Calculated properties

According to r2SCAN meta-GGA, Ruddlesden–Popper Nb₂SrLi₂O₇ (Cmcm) has a formation energy of -2.92 eV per atom.
According to r2SCAN meta-GGA, double perovskite IrZnSr₂O₆ (P2₁/c) has a volume of 12.4 Å³ per atom.
At the isotropic Eliashberg theory in r²SCAN level, NbTiC₂ (R-3m) shows a superconducting temperature by isotropic Eliashberg theory in r2SCAN of 5.0 K.
At the r²SCAN, intrinsic part, bands filled at 300 K level, CuTaSi (Pnma) shows a spin Hall conductivity in r2SCAN with the spin along its own flow of 197 ħ/e S/cm and a spin Hall conductivity in r2SCAN of -1318 ħ/e S/cm.
According to the bands' velocities (r²SCAN, with PBEsol's spin-orbit correction), AlIr₃Y₂ (R-3m) has a plasma energy in r2SCAN, with any correction for spin-orbit coupling of 3.28 eV.
At the HSE06, without spin-orbit coupling level, MgKBO₃ (P2₁3) shows a calculated band gap in the photodiode of 6.23 eV.
According to r²SCAN+rVV10, Mg2HgCdSe4 (I-42m) has a bulk modulus of 52 GPa.
At the HSE06 hybrid DFT level, Dy₂GeI₂ (R-3m) (remark: without spin-orbit coupling) shows an assured density-of-states mass of the holes in HSE06 of 1.44 mₑ.